formula & space group & case & theory & frequency at which the normalised accumulated lattice thermal conductivity reaches 50% [cm-1] & frequency at which the normalised accumulated lattice thermal conductivity reaches 90% [cm-1] \\
\hline
RbAlSe2 & Fddd & at 300 K & r2SCAN+rVV10 & 106 & 392 \\
BaFeRhO$_{6}$ & P312 & at 300 K & r2SCAN+U & 64 & 252 \\
AlSe & P-6m2 & at 300 K & r2SCAN+rVV10 & 66 & 113 \\
V$_{2}$MoF$_{8}$ & C2/m & at 300 K & r2SCAN+U & 60 & 208 \\
Ca$_{2}$Hf$_{3}$O$_{8}$ & C2/m & at 600 K & r2SCAN meta-GGA & 54 & 181 \\
BaSrMgAs$_{2}$ & Cmc2$_{1}$ & at 600 K & r2SCAN+rVV10 & 37 & 98 \\
ordered Ge$_{0.5}$Si$_{0.5}$As$_{0.5}$P$_{0.5}$ & P3m1 & at 600 K & r2SCAN+rVV10 & 70 & 161 \\
CoSc$_{2}$TiO$_{6}$ & R3 & at 300 K & r2SCAN+U & 78 & 191 \\
h-BN & P63/mmc & at 600 K & r2SCAN+rVV10 & 583 & 835 \\
ordered Sn$_{0.25}$Ge$_{0.25}$Si$_{0.5}$ & I$\bar{4}$2d & at 300 K & r2SCAN meta-GGA & 55 & 111 \\
ordered ZnSn$_{0.5}$Ge$_{0.5}$N$_{2}$ & I$\bar{4}$ & at 600 K & r2SCAN meta-GGA & 70 & 136 \\
SiNF & Pmn21 & at 600 K & r2SCAN+rVV10 & 341 & 617 \\